Calculated properties

BeMgSi₂As₄ (I-4, #82) was studied in r²SCAN, where its modulus of rigidity equals 44 GPa and its E equals 109 GPa.
EuHg4P12Te (P-6) was studied in r2SCAN+rVV10, where its modulus of rigidity equals 19 GPa and its E equals 49 GPa.
Within r²SCAN, Co8Ir (I4/mmm) is found to have a modulus of rigidity of 104 GPa and an E of 269 GPa.
Within r2SCAN+rVV10, Nb₂TeSe₃I₄ (P-1, #2) is found to have a modulus of rigidity of 12 GPa and an E of 32 GPa.
Within r²SCAN, Sc₄GeSe₂ (Cmcm, #63) is found to have a modulus of rigidity of 40 GPa and an E of 103 GPa.
Within r²SCAN, Nb₈Ba₇K₈PoS₃₂ (P1, #1) is found to have a modulus of rigidity of 11 GPa and an E of 29 GPa.
La₃Ba₅Sb₆ (P2₁, #4) was studied in r2SCAN+rVV10, where its modulus of rigidity equals 23 GPa and its E equals 57 GPa.
LiTa(BO3)2 (R-3) was studied in r2SCAN+U, where its modulus of rigidity equals 45 GPa and its E equals 111 GPa.